DFT results

compound  case  theory  H···O distance to the nearest acceptor that the O–H bond points toward [angstrom]  O···O distance to the nearest acceptor that the O–H bond points toward [angstrom]  angle at H between the donor O and the nearest acceptor (O) that the O-H group faces [degrees]
alpha-beryllium oxide  hydrogen-vacancy pair (H_i–Va_Be), charge -1, Cs symmetry, atom: the defect's H, with 1 O as neighbours  DFT-r2SCAN  2.1  2.82  127